Calculated properties

Calculations on the surface reaction Si(CH$_3$)$_3$(OC(CH$_3$)(CHC(CH$_3$)(O)))(ads) → acac(ads) + Si(CH$_3$)$_3$(ads) on Co(0001) (acac: acetylacetonate) with rev-vdW-DF2 yield a d$_{TS}$(O-Si), breaking bond of 2.06 angstrom, an imaginary frequency of the transition state (magnitude, rigid slab) of 169 1/cm, a total net Bader charge of the adsorbed species in the TS geometry of -0.91 e and a zero-point energy correction to the forward activation energy of -0.03 eV.